DFT results

formula	symmetry	case	theory	remark	result	measured
HfTaSe4	No. 10	-	rev-vdW-DF2	doubtful: it includes the strain energy of another functional's geometry	enthalpy of formation -1.0 eV/atom	-
TiTaNbC3	No. 156	(11-20) surface plane, d_slab = 7.7 Å	LDA	-	WF 4.2 eV	-
GeSi3O8	P-4	neutral O vacancy (next to 1 Ge and 1 Si), 24-atom cell	PBEsol	-	average outward displacement of the defect's nearest neighbors -0.306 Å; maximum host-atom displacement 0.751 Å	-
cobalt distannide	No. 140	-	PBE	doubtful: it includes the strain energy of another functional's geometry	enthalpy of formation 0.0 eV/atom	-
alpha-cristobalite germanium dioxide	-	(100) surface plane, d_slab = 9.9 Å	PBEsol	-	average nearest-neighbor distance ⟨d_NN⟩ 1.770 Å; film thickness (nucleus to nucleus) 7.250 Å; smallest interatomic separation 1.757 Å	-
double perovskite strontium magnesium tungstate	No. 87	(100) surface plane, d_slab = 11.3 Å	r²SCAN	-	calculated bandgap energy 2.3 eV	bulk Sr2MgWO6 (I4/m): optical gap = 3.6 eV (onset of absorption, approximate)
PtNiSi2	Pmn21	Co substituting for Ni, 1 in 8	PET-OMat-S (machine-learned potential)	-	substitution energy E_sub -0.2 eV	-
In2GaAl3N6	No. 157	-	PBE+D3	-	V/N 12 Å^3/atom	-
CuPt-ordered InAlP2	R3m	(11-20) surface, 4.0 Å film	PBE	doubtful: it includes the strain energy of another functional's geometry	γ_surf 0.5 J m⁻²	-
Sn5Pb3S2Se2Te4	P1	-	PBEsol	-	V/N 29 Å^3/atom	-
Zn2SSe	R3m	-	HSE06@PBE	-	calculated max. energy gap near E_F 2.579 eV; calculated energy of the lowest unoccupied state relative to the highest occupied state 2.579 eV	-
Mg2ZnO3	P-1	neutral Mg vacancy (site 1 of 2), 24-atom cell	WC	doubtful: the moment doesn't fit the electron count, so bands are partly filled on this k-mesh	cell spin magnetic moment 1.737 μ_B; highest spin magnetic moment among all atomic sites 0.174 μ_B	-
arsenic triselenide	No. 14	ultrathin sheet, 3 ML	PBE+D3	-	cleaving energy 0.4 J m⁻²	-
NiTeSe	P3m1	-	r²SCAN	-	V/N 21 Å^3/atom	-
Cd3HgMgSe5	Cm	-	r²SCAN	-	V/N 28 Å^3/atom	-
YSc2Al2N5	No. 12	(100) surface plane, d_slab = 9.2 Å	PBE	-	conduction band minimum below the vacuum level 4.8 eV	-